Simulation summary

At the DFT (r2SCAN) level, a neutral Ba vacancy in BaCa2LaNi (P4/mmm) (30-atom cell) shows a density of states within about 0.4 eV of the Fermi level of 0.920 states/eV per atom.

According to r2SCAN+D3(BJ), a sheet of Sc4C2F3 (P-3m1) (2 layers) has a mean distance to the nearest neighbour of 2.229 Å, a height between the outermost atoms of 22.72 Å and a mean spacing of the layers of 12.47 Å.